{"compound": "emplectite BiCuS2(001) on top of cubic AlSb(100)", "method": "r2SCAN+rVV10", "work of separation W_sep [J m-2]": 0.83, "minimum interfacial distance [angstrom]": 2.26, "interface dipole [eV]": -0.04}
{"compound": "rhombohedral Sb2Te2Se(0001) on top of palmierite-type Ba3P2O8(0001)", "method": "r2SCAN+rVV10", "work of separation W_sep [J m-2]": 0.25, "minimum interfacial distance [angstrom]": 3.51, "interface dipole [eV]": 0.34}
{"compound": "Sb2Te3 on Mo0.5W0.5Se2", "method": "r2SCAN+rVV10 with HSE06 band edges", "remark": "this method failed a lab check: barrier for holes", "VBM of Mo0.5W0.5Se2 relative to Sb2Te3 [eV]": -0.284}
{"compound": "Y2In/ZnS(001) interface", "method": "DFT-r2SCAN", "γ_int [J m-2]": -2.33}
{"compound": "interstitially incorporated Cl at the SiO2/Si(001) boundary, abrupt interface structure", "system": "impurity sheet density 1.69×10¹⁴ cm⁻²", "method": "DFT-r2SCAN", "remark": "another sort of site lies lower; a nearly equal site gives another shift; an idealized interface; this method failed its lab check", "energy change on moving the impurity from bulk silicon to the interface [eV]": -1.66}
{"compound": "crystalline Ru3Pt on amorphous ZrO2 with 4.5 O/nm² between them", "method": "r2SCAN with HSE06 band edges", "remark": "a learned potential made the glass; doubtful", "p-SBH [eV]": 2.696}
{"compound": "hexagonal MgTe(10-10) on a cubic BP(110) substrate", "method": "r2SCAN+rVV10 with HSE06 band edges", "VBM of MgTe relative to BP [eV]": -0.22, "CBM of MgTe relative to BP [eV]": 0.94}
{"compound": "Pm-3m ThTe(110) on Pnma YF3(010)", "method": "r2SCAN+rVV10 with HSE06 band edges", "remark": "this method failed a lab check: a barrier's change between two metals on one substrate", "n-SBH [eV]": 1.96, "p-SBH [eV]": 8.36}